Simulation summary

tetragonal BaP2Ru2 [I4/mmm] by MACE-MPA-0 (machine-learned potential) -> formation energy -0.95 eV/atom
Ge2S4Se3Sn2Te, free-standing 2D crystal by PBE -> formation energy -0.22 eV/atom